Relaxed structures from a DFT study of a free-standing (001) film of 6 cation layers cut from antipolar orthorhombic (Pbca) Hf0.5Zr0.5O2; indexed on a 10.0 × 5.2 × 5.1 Å cell, Hf and Zr in alternate planes, bare, doped with 1 Si for Hf per 53 Å² cell

They can include metastable forms, forms that only their symmetry keeps from distorting, and reference structures, such as a clean host or a free molecule. Many lattices were held, and may come from another functional. Learned potentials proposed many of the starting structures, and made any amorphous part.

A film (11 Hf, 48 O, 1 Si and 12 Zr atoms), relaxed in r2SCAN+rVV10:
72
Lattice="5.238 0 0 0 10.0239 0 0 0 29.1" pbc="T T F"
O 4.115 0.018 7.018
O 1.429 5.051 7.021
O 1.723 1.931 7.673
O 4.352 3.095 7.777
Hf 5.137 1.331 8.195
Zr 2.482 3.689 8.151
Zr 2.918 9.021 8.214
Hf 0.3 6.068 8.277
O 4.48 7.867 8.736
O 1.858 7.202 8.8
O 3.84 5.268 9.315
O 1.226 9.835 9.294
O 3.755 0.284 9.519
O 1.148 4.77 9.533
O 0.459 2.075 10.2
O 3.049 2.938 10.222
Hf 2.261 1.158 10.744
Zr 4.867 3.842 10.715
Hf 2.391 6.184 10.67
Zr 5.006 8.851 10.663
O 0.565 7.086 11.27
O 3.188 7.947 11.268
O 1.15 9.79 11.943
O 3.881 0.241 11.961
O 1.271 4.792 11.969
O 3.778 5.272 11.955
O 1.853 2.067 12.679
O 4.472 2.933 12.674
Zr 2.674 3.847 13.243
Hf 0.101 6.166 13.183
Zr 2.718 8.872 13.226
Hf 0.043 1.146 13.251
O 1.899 7.067 13.738
O 4.527 7.947 13.783
O 3.752 0.281 14.473
O 1.144 4.796 14.491
O 3.904 5.257 14.496
O 1.236 9.829 14.48
O 0.514 2.141 15.17
O 3.143 2.976 15.25
Hf 2.301 1.198 15.749
Hf 2.363 6.178 15.654
Zr 4.96 3.89 15.812
Zr 4.939 8.861 15.765
O 3.036 8.04 16.108
O 0.569 7.074 16.23
O 3.869 0.389 16.947
O 1.273 4.866 16.996
O 1.133 9.89 16.992
O 3.755 5.311 17.083
O 1.834 2.162 17.74
O 4.519 3.012 17.956
Zr 2.73 8.939 18.128
Hf 0.126 6.273 18.189
O 4.496 8.055 18.226
Hf 0.029 1.114 18.336
Zr 2.618 3.927 18.342
O 1.731 7.358 19.023
O 3.747 0.288 19.482
O 1.099 4.791 19.479
O 1.287 9.799 19.51
O 3.903 5.571 19.701
O 3.113 3.005 20.313
O 0.537 1.998 20.368
Zr 4.975 3.815 20.549
Hf 2.342 1.101 20.64
Zr 1.288 8.17 20.97
Si 3.801 6.229 21.269
O 4.685 7.591 21.27
O 2.312 6.628 21.691
O 2.045 9.736 21.985
O 4.515 5.012 22.082

A film (11 Hf, 48 O, 1 Si and 12 Zr atoms), relaxed in r2SCAN+rVV10:
72
Lattice="5.238 0 0 0 10.0239 0 0 0 29.1" pbc="T T F"
O 1.417 5.021 7.011
O 4.1 10.014 7.015
O 1.712 1.902 7.676
O 4.336 3.066 7.759
Zr 2.471 3.664 8.144
Hf 5.121 1.307 8.19
Zr 2.906 8.997 8.216
Hf 0.284 6.042 8.263
O 4.468 7.841 8.735
O 1.842 7.175 8.787
O 3.827 5.241 9.301
O 1.211 9.808 9.297
O 3.743 0.263 9.516
O 1.132 4.748 9.524
O 0.444 2.059 10.19
O 3.041 2.921 10.221
Hf 2.246 1.141 10.737
Zr 4.856 3.825 10.714
Hf 2.375 6.159 10.655
Zr 4.997 8.827 10.665
O 3.167 7.929 11.245
O 0.563 7.071 11.283
O 3.764 5.254 11.941
O 1.139 9.772 11.945
O 3.874 0.231 11.959
O 1.253 4.783 11.96
O 1.828 2.051 12.65
O 4.472 2.918 12.7
Zr 2.644 3.834 13.237
Hf 0.086 6.129 13.203
Zr 2.707 8.837 13.193
Hf 0.046 1.132 13.252
O 4.517 7.938 13.716
O 1.874 7.067 13.807
O 3.753 0.227 14.483
O 1.119 4.748 14.471
O 3.842 5.22 14.477
O 1.271 9.789 14.49
O 0.528 2.02 15.21
O 3.106 2.855 15.205
Zr 4.91 3.785 15.736
Hf 2.308 6.146 15.742
Zr 4.976 8.831 15.665
Hf 2.326 1.094 15.824
O 0.42 6.982 16.154
O 3.152 7.945 16.197
O 1.248 4.645 16.938
O 3.885 0.161 16.995
O 3.746 5.167 16.99
O 1.127 9.743 17.079
O 4.466 2.838 17.769
O 1.887 1.987 17.893
Hf 0.111 6.064 18.121
Zr 2.731 8.737 18.198
Zr 2.644 3.883 18.323
O 1.873 6.976 18.264
Hf 0.004 1.067 18.351
O 4.386 7.662 19.009
O 3.725 0.229 19.488
O 1.115 4.734 19.472
O 3.909 5.248 19.509
O 1.258 9.492 19.701
O 0.509 1.996 20.269
O 3.145 3.017 20.411
Zr 2.361 1.189 20.564
Zr 4.967 3.916 20.67
Hf 3.914 6.874 20.918
O 2.094 7.466 21.231
Si 1.177 8.804 21.261
O 4.935 8.384 21.68
O 4.659 5.341 21.978
O 1.882 10.018 22.089

A film (11 Hf, 48 O, 1 Si and 12 Zr atoms), relaxed in r2SCAN+rVV10:
72
Lattice="5.238 0 0 0 10.0239 0 0 0 29" pbc="T T F"
O 4.323 0.021 6.995
O 1.636 5.064 6.998
O 1.928 1.939 7.645
O 4.555 3.102 7.733
Zr 2.691 3.697 8.123
Hf 0.104 1.342 8.168
Zr 3.124 9.031 8.194
Hf 0.504 6.078 8.253
O 4.682 7.875 8.725
O 2.059 7.214 8.783
O 4.046 5.277 9.286
O 1.431 9.844 9.275
O 3.961 0.294 9.496
O 1.353 4.784 9.513
O 0.664 2.091 10.164
O 3.258 2.951 10.183
Hf 2.596 6.196 10.645
Zr 5.214 8.866 10.648
Hf 2.467 1.173 10.718
Zr 5.071 3.854 10.691
O 0.787 7.115 11.277
O 3.398 7.951 11.261
O 4.084 0.256 11.943
O 3.986 5.294 11.929
O 1.358 9.803 11.928
O 1.471 4.823 11.96
O 2.052 2.092 12.624
O 4.676 2.95 12.631
Hf 0.258 1.172 13.221
Zr 2.88 3.877 13.217
Hf 0.308 6.179 13.183
Zr 2.928 8.873 13.203
O 2.071 7.121 13.824
O 4.73 7.961 13.771
O 3.975 0.269 14.478
O 1.356 4.829 14.504
O 4.084 5.295 14.478
O 1.472 9.832 14.477
O 0.72 2.12 15.083
O 3.33 2.958 15.124
Hf 2.524 1.209 15.704
Zr 5.178 8.855 15.722
Zr 5.137 3.908 15.764
Hf 2.515 6.176 15.752
O 3.336 8.017 16.199
O 0.758 7.148 16.37
O 3.942 5.231 17.03
O 1.291 9.943 17.043
O 4.159 0.374 17.058
O 1.395 4.849 17.052
O 1.781 2.166 17.492
O 4.614 2.763 17.565
Si 0.258 1.314 17.739
Zr 2.836 8.829 18.157
Zr 2.783 3.803 18.31
Hf 0.25 6.138 18.41
O 4.681 8.041 18.669
O 2.085 7.089 18.769
O 0.391 0.913 19.31
O 3.88 5.243 19.493
O 1.207 4.583 19.586
O 3.074 9.819 19.867
O 3.222 2.67 20.066
Hf 1.698 1.185 20.749
Zr 4.784 8.592 20.736
Hf 2.427 6.146 20.797
O 0.494 6.754 20.769
Zr 4.649 3.864 20.944
O 3.27 7.719 21.573
O 0.733 2.625 21.695
O 0.807 9.744 21.709
O 3.328 4.816 22.005

A film (11 Hf, 48 O, 1 Si and 12 Zr atoms), relaxed in r2SCAN+rVV10:
72
Lattice="5.238 0 0 0 10.0239 0 0 0 29" pbc="T T F"
O 1.635 5.036 7.003
O 4.312 10.021 6.995
O 1.923 1.914 7.652
O 4.55 3.079 7.732
Zr 2.687 3.672 8.129
Hf 0.096 1.318 8.168
Zr 3.117 9.002 8.193
Hf 0.5 6.048 8.258
O 4.677 7.845 8.717
O 2.05 7.184 8.794
O 4.043 5.248 9.299
O 1.423 9.815 9.267
O 3.955 0.264 9.497
O 1.349 4.753 9.518
O 0.657 2.062 10.161
O 3.255 2.922 10.193
Zr 5.211 8.83 10.639
Hf 2.457 1.145 10.712
Zr 5.071 3.827 10.704
Hf 2.589 6.16 10.657
O 0.778 7.084 11.288
O 3.395 7.921 11.252
O 4.08 0.22 11.947
O 3.98 5.259 11.943
O 1.353 9.767 11.917
O 1.462 4.786 11.961
O 2.039 2.05 12.614
O 4.679 2.908 12.649
Hf 0.259 1.117 13.223
Zr 2.869 3.825 13.216
Hf 0.304 6.15 13.2
Zr 2.922 8.841 13.192
O 2.096 7.067 13.795
O 4.705 7.918 13.794
O 3.97 0.217 14.497
O 1.352 4.773 14.492
O 4.089 5.235 14.49
O 1.461 9.773 14.471
O 0.717 2.056 15.095
O 3.319 2.892 15.112
Zr 5.143 3.794 15.704
Hf 2.545 6.16 15.715
Hf 2.504 1.107 15.767
Zr 5.126 8.856 15.765
O 0.727 7.018 16.218
O 3.357 7.89 16.336
O 3.997 0.207 17.048
O 3.891 5.113 17.05
O 1.305 9.863 17.024
O 1.541 4.668 17.071
O 1.971 2.268 17.544
O 4.392 2.86 17.528
Si 2.867 3.712 17.75
Zr 0.201 6.211 18.152
Hf 0.152 1.231 18.309
Zr 2.863 8.907 18.415
O 2.068 6.987 18.677
O 4.721 7.974 18.742
O 3.001 4.12 19.32
O 1.243 9.834 19.484
O 3.805 0.489 19.589
O 0.472 5.267 19.889
O 0.63 2.357 20.039
Hf 2.135 6.466 20.705
O 3.1 8.284 20.737
Zr 4.3 3.855 20.797
Zr 5.051 8.92 20.848
Hf 2.035 1.184 20.881
O 0.654 7.344 21.598
O 3.345 2.398 21.705
O 3.387 5.335 21.707
O 0.765 0.239 22.005

A film (11 Hf, 48 O, 1 Si and 12 Zr atoms), relaxed in r2SCAN+rVV10:
72
Lattice="5.238 0 0 0 10.0239 0 0 0 29.1" pbc="T T F"
O 1.681 5.037 7.036
O 4.359 10.02 7.015
O 1.967 1.913 7.672
O 4.598 3.076 7.754
Hf 0.143 1.314 8.192
Zr 2.735 3.667 8.154
Zr 3.164 8.997 8.208
Hf 0.546 6.042 8.292
O 4.723 7.838 8.734
O 2.094 7.18 8.833
O 4.085 5.243 9.324
O 1.472 9.812 9.279
O 4.004 0.252 9.512
O 1.392 4.745 9.559
O 0.703 2.051 10.201
O 3.302 2.911 10.196
Hf 2.513 1.135 10.733
Zr 5.101 3.82 10.731
Hf 2.631 6.144 10.691
Zr 0.024 8.82 10.654
O 0.825 7.072 11.325
O 3.449 7.902 11.279
O 4.132 0.199 11.947
O 1.406 9.759 11.923
O 1.509 4.765 12.028
O 4.022 5.245 11.96
O 2.112 2.036 12.649
O 4.689 2.903 12.659
Hf 0.303 1.133 13.212
Hf 0.354 6.15 13.24
Zr 2.964 8.805 13.199
Zr 2.916 3.837 13.285
O 2.147 7.055 13.827
O 4.756 7.914 13.835
O 3.992 0.241 14.471
O 4.114 5.217 14.461
O 1.476 9.752 14.458
O 1.396 4.818 14.604
O 0.812 2.12 15.022
O 3.42 2.901 15.292
Hf 2.519 1.109 15.64
Zr 5.222 3.87 15.808
Hf 2.663 6.169 15.811
Zr 5.181 8.865 15.787
O 0.853 7.189 16.328
O 3.351 8.036 16.269
O 4.245 5.324 16.922
O 1.276 0.046 17.035
O 3.903 0.435 17.068
O 1.676 4.847 17.174
O 0.724 2.723 17.654
Zr 2.748 8.898 18.252
Si 1.823 3.737 18.416
Zr 0.154 6.26 18.382
Hf 5.205 1.017 18.545
O 4.635 8.127 18.65
O 2.047 7.133 18.743
O 3.156 2.936 18.867
O 3.859 5.425 19.474
O 1.222 9.749 19.498
O 1.115 4.622 19.609
O 3.707 0.21 19.748
O 0.562 2.114 20.228
Zr 4.265 3.716 20.643
Hf 2.516 6.329 20.741
O 0.568 6.865 20.895
Zr 5.055 8.674 20.869
Hf 2.05 0.957 21.002
O 3.212 8.082 21.315
O 3.315 2.282 21.634
O 3.321 4.929 21.874
O 0.848 9.87 22.085

A film (11 Hf, 48 O, 1 Si and 12 Zr atoms), relaxed in r2SCAN+rVV10:
72
Lattice="5.238 0 0 0 10.0239 0 0 0 29.2" pbc="T T F"
O 1.387 5.003 7.031
O 4.064 9.989 7.012
O 1.678 1.884 7.676
O 4.306 3.047 7.762
Hf 5.089 1.282 8.186
Zr 2.442 3.642 8.156
Zr 2.869 8.968 8.208
Hf 0.249 6.013 8.284
O 4.429 7.811 8.731
O 1.8 7.151 8.819
O 3.791 5.217 9.32
O 1.174 9.78 9.282
O 3.708 0.229 9.511
O 1.102 4.72 9.549
O 0.41 2.027 10.183
O 3.005 2.89 10.215
Hf 2.212 1.108 10.725
Zr 4.821 3.792 10.721
Hf 2.33 6.133 10.684
Zr 4.962 8.788 10.656
O 0.511 7.038 11.303
O 3.136 7.896 11.261
O 1.105 9.735 11.931
O 3.835 0.189 11.956
O 1.203 4.753 12.01
O 3.726 5.226 11.957
O 1.807 2.01 12.637
O 4.435 2.876 12.656
Hf 0.021 1.088 13.233
Zr 2.632 3.796 13.23
Hf 0.033 6.111 13.237
Zr 2.681 8.822 13.206
O 1.834 7.028 13.771
O 4.45 7.897 13.781
O 3.741 0.188 14.49
O 3.817 5.198 14.487
O 1.21 9.743 14.488
O 1.127 4.709 14.584
O 0.525 2.045 15.106
O 3.153 2.859 15.122
Hf 2.257 6.177 15.669
Hf 2.308 1.108 15.763
Zr 4.884 3.738 15.752
Zr 4.921 8.84 15.782
O 0.317 6.89 16.06
O 2.944 7.981 16.228
O 3.908 0.302 16.985
O 3.688 5.324 16.996
O 1.168 9.834 17.036
O 1.124 5.156 17.397
O 1.895 2.258 17.54
O 4.533 2.968 17.638
Si 5.006 6.195 17.68
O 4.684 7.764 18.113
Hf 0.143 1.187 18.315
Zr 2.846 8.87 18.269
Zr 2.758 3.891 18.456
O 4.503 5.475 19.229
O 3.974 0.209 19.509
O 1.439 9.941 19.469
O 2.18 7.524 19.59
O 0.974 2.321 20
O 3.646 2.898 20.094
O 1.946 4.875 20.102
Zr 0.095 4.135 20.531
Hf 2.552 1.201 20.584
Hf 3.228 6.377 21.047
O 4.416 7.959 21.233
Zr 1.019 8.51 21.158
O 1.858 0.14 22.041
O 4.402 4.992 21.951
O 1.825 7.059 22.188

A film (11 Hf, 48 O, 1 Si and 12 Zr atoms), relaxed in r2SCAN+rVV10:
72
Lattice="5.238 0 0 0 10.0239 0 0 0 29.2" pbc="T T F"
O 4.071 0.039 7.009
O 1.405 5.067 7.042
O 1.695 1.959 7.698
O 4.32 3.122 7.774
Hf 5.097 1.353 8.187
Zr 2.458 3.716 8.172
Zr 2.882 9.032 8.207
Hf 0.27 6.081 8.296
O 4.455 7.88 8.706
O 1.818 7.214 8.826
O 3.814 5.288 9.348
O 1.184 9.851 9.269
O 3.721 0.302 9.502
O 1.125 4.788 9.566
O 0.42 2.1 10.194
O 3.02 2.97 10.249
Zr 4.985 8.836 10.636
Hf 2.223 1.181 10.71
Zr 4.844 3.872 10.744
Hf 2.343 6.188 10.715
O 3.137 7.985 11.188
O 0.523 7.094 11.305
O 3.844 0.261 11.939
O 1.116 9.804 11.906
O 1.206 4.804 12.034
O 3.749 5.29 11.991
O 1.82 2.052 12.657
O 4.456 2.923 12.688
Zr 2.685 8.87 13.131
Hf 0.027 1.129 13.221
Zr 2.646 3.837 13.227
Hf 0.069 6.19 13.302
O 1.973 7.005 13.647
O 4.489 8.018 13.636
O 3.751 0.216 14.484
O 3.84 5.205 14.515
O 1.234 9.765 14.46
O 1.165 4.677 14.599
O 0.527 2.042 15.148
O 3.159 2.869 15.163
Hf 2.265 6.205 15.611
O 0.361 6.937 15.623
Hf 2.319 1.101 15.746
Zr 4.946 8.821 15.692
Zr 4.894 3.749 15.756
O 2.966 7.983 16.213
O 3.899 0.281 17.003
O 3.646 5.32 17.048
O 1.171 9.812 17.012
O 1.045 5.241 17.371
O 1.88 2.231 17.594
O 4.544 2.966 17.683
Si 4.921 6.065 17.873
O 4.766 7.664 18.027
Zr 2.84 8.826 18.224
Hf 0.121 1.132 18.3
Zr 2.735 3.835 18.463
O 4.448 5.384 19.337
O 1.434 9.859 19.434
O 3.979 0.116 19.51
O 2.236 7.457 19.586
O 0.901 2.184 20.093
O 3.589 2.83 20.106
O 1.873 4.791 20.106
Hf 2.537 1.099 20.576
Zr 0.064 3.993 20.614
Hf 3.201 6.277 21.087
Zr 1.009 8.415 21.119
O 4.417 7.831 21.239
O 1.868 0.017 22.024
O 4.344 4.865 22.011
O 1.786 6.977 22.191

A film (11 Hf, 48 O, 1 Si and 12 Zr atoms), relaxed in r2SCAN+rVV10:
72
Lattice="5.238 0 0 0 10.0239 0 0 0 29" pbc="T T F"
O 4.175 9.985 7.009
O 1.53 5.007 7.065
O 1.793 1.891 7.697
O 4.426 3.045 7.767
Hf 5.203 1.275 8.192
Zr 2.57 3.636 8.187
Zr 2.985 8.95 8.193
Hf 0.375 5.985 8.324
O 4.54 7.778 8.72
O 1.908 7.137 8.886
O 1.287 9.77 9.225
O 3.92 5.194 9.375
O 3.824 0.191 9.509
O 1.218 4.686 9.584
O 0.52 2.001 10.202
O 3.142 2.864 10.244
Zr 5.095 8.748 10.635
Hf 2.324 1.077 10.712
Hf 2.465 6.107 10.728
Zr 4.94 3.76 10.779
O 3.312 7.839 11.325
O 0.646 7.004 11.355
O 1.249 9.703 11.845
O 3.977 0.157 11.944
O 1.346 4.699 12.022
O 3.837 5.17 12.014
O 1.916 1.98 12.64
O 4.533 2.851 12.793
Hf 0.14 1.006 13.227
Hf 0.152 6.082 13.244
Zr 2.687 3.728 13.28
Zr 2.853 8.848 13.271
O 1.941 7.027 13.849
O 4.507 7.718 13.984
O 1.262 9.624 14.287
O 3.96 0.142 14.495
O 3.894 5.056 14.541
O 1.194 4.74 14.565
O 0.669 2.021 15.301
O 3.123 2.663 15.49
Hf 2.495 6.269 15.698
Zr 4.983 3.836 15.827
Zr 5.197 9.066 15.753
Si 2.007 1.67 16.217
O 3.436 7.944 16.426
O 0.859 7.326 16.522
O 1.881 0.09 16.634
O 1.406 4.904 17.02
O 3.935 5.36 17.029
O 4.482 0.194 17.405
O 4.56 3.059 17.729
O 1.783 2.281 17.763
Zr 2.921 8.966 18.135
Zr 2.8 4.024 18.315
Hf 0.309 6.284 18.266
Hf 5.087 1.486 18.855
O 4.622 7.921 18.942
O 1.996 7.319 19.054
O 1.356 0.023 19.339
O 4.02 5.365 19.52
O 1.341 4.857 19.638
O 3.921 0.16 19.995
O 3.577 2.737 20.039
O 0.822 2.357 20.597
Hf 2.23 0.958 20.841
Zr 4.918 4.149 20.861
Hf 2.608 6.352 20.884
Zr 0.015 8.521 20.863
O 0.727 6.682 21.428
O 3.498 7.973 21.549
O 3.511 4.88 21.991
O 1.155 9.825 21.961

A film (11 Hf, 48 O, 1 Si and 12 Zr atoms), relaxed in r2SCAN+rVV10:
72
Lattice="5.238 0 0 0 10.0239 0 0 0 28.9" pbc="T T F"
O 4.193 0.061 7.012
O 1.626 5.175 7.009
O 1.837 2.05 7.59
O 4.49 3.151 7.692
Hf 0.033 1.381 8.115
Zr 2.646 3.761 8.094
Hf 0.492 6.13 8.306
Zr 3.106 9.036 8.26
O 4.704 7.901 8.731
O 2.052 7.247 8.905
O 1.357 9.926 9.109
O 4.052 5.297 9.324
O 1.339 4.79 9.525
O 3.925 0.281 9.603
O 0.594 2.12 10.057
O 3.227 2.987 10.197
Hf 2.319 1.239 10.608
Zr 5.049 3.857 10.692
Hf 2.605 6.169 10.702
Zr 0.087 8.865 10.67
O 0.83 7.057 11.332
O 3.59 7.828 11.323
O 1.795 9.563 11.567
O 1.422 4.723 11.971
O 3.95 5.153 11.965
O 4.627 0.235 12.198
O 1.738 1.931 12.57
O 4.545 2.699 12.703
Zr 2.9 8.855 13.126
Zr 2.796 3.736 13.228
Hf 0.24 6.131 13.183
Si 0.262 1.316 13.27
O 1.989 7.142 13.832
O 4.605 7.821 13.843
O 1.143 9.96 14.153
O 3.955 5.178 14.431
O 3.678 0.136 14.512
O 1.236 4.777 14.469
O 0.499 2.071 14.868
O 3.147 2.885 15.137
Hf 2.293 1.105 15.648
Zr 5.011 8.863 15.616
Zr 4.982 3.836 15.722
Hf 2.417 6.163 15.685
O 0.638 7.081 16.293
O 3.259 7.912 16.306
O 1.194 9.793 16.852
O 3.901 0.27 16.971
O 1.293 4.767 16.984
O 3.811 5.226 16.951
O 1.808 2.101 17.53
O 4.477 2.902 17.618
Hf 0.051 1.147 18.235
Zr 2.67 3.815 18.241
Hf 0.203 6.176 18.179
Zr 2.846 8.842 18.187
O 1.996 7.088 18.749
O 4.641 7.942 18.736
O 1.308 9.782 19.341
O 3.932 5.281 19.386
O 3.851 0.237 19.612
O 1.227 4.811 19.622
O 0.601 2.18 20.081
O 3.208 2.834 20.141
Hf 2.152 1.039 20.622
Zr 4.771 3.996 20.683
Hf 2.559 6.333 20.729
Zr 5.207 8.68 20.767
O 3.353 8.086 21.184
O 0.736 6.927 21.255
O 1.028 0.029 21.876
O 3.58 4.999 21.891

A film (11 Hf, 48 O, 1 Si and 12 Zr atoms), relaxed in r2SCAN+rVV10:
72
Lattice="5.238 0 0 0 10.0239 0 0 0 29" pbc="T T F"
O 1.478 5.106 7.002
O 4.187 0.062 7.051
O 1.782 1.978 7.679
O 4.405 3.135 7.79
Zr 2.535 3.749 8.141
Hf 5.202 1.382 8.222
Hf 0.347 6.136 8.245
Zr 2.973 9.098 8.255
O 1.9 7.28 8.779
O 4.525 7.93 8.798
O 3.879 5.329 9.236
O 1.283 9.9 9.343
O 1.191 4.857 9.514
O 3.806 0.364 9.557
O 0.524 2.146 10.213
O 3.089 3.019 10.225
Hf 2.456 6.268 10.63
Zr 4.91 3.917 10.681
Zr 5.067 8.914 10.705
Hf 2.312 1.244 10.791
O 0.677 7.193 11.339
O 3.236 8.025 11.303
O 1.354 4.884 11.944
O 3.868 5.356 11.853
O 3.94 0.332 11.998
O 1.187 9.887 11.987
O 4.534 3.012 12.648
O 1.886 2.142 12.754
Zr 2.745 3.982 13.214
Hf 0.211 6.154 13.247
Zr 2.743 8.927 13.228
Hf 0.052 1.256 13.275
O 4.539 7.972 13.792
O 1.825 7.313 14.01
O 3.879 5.392 14.304
O 3.804 0.27 14.534
O 1.316 4.86 14.488
O 1.259 9.995 14.506
O 3.285 2.938 15.344
O 0.519 2.318 15.467
Zr 5.139 8.692 15.665
Hf 2.364 1.129 15.816
Zr 2.556 5.924 15.753
Si 4.641 3.289 16.229
O 0.798 7.028 16.464
O 3.446 7.685 16.453
O 4.491 4.867 16.676
O 4.028 0.085 16.998
O 1.32 9.653 16.987
O 1.849 4.758 17.392
O 1.951 1.886 17.711
O 4.458 2.669 17.781
Hf 0.309 5.984 18.159
Zr 2.939 8.679 18.245
Hf 0.187 0.91 18.298
Zr 2.478 3.461 18.819
O 2.018 7.025 18.93
O 4.656 7.669 18.971
O 3.964 4.99 19.39
O 1.4 9.618 19.481
O 3.968 0.122 19.636
O 0.967 2.179 20.015
O 1.283 4.786 19.962
O 3.44 2.6 20.624
Hf 2.295 0.824 20.786
Hf 2.62 6.396 20.819
Zr 4.837 4.01 20.909
Zr 0.02 8.588 20.893
O 3.359 8.196 21.35
O 0.864 6.924 21.529
O 0.974 0.03 21.982
O 3.702 5.128 21.998
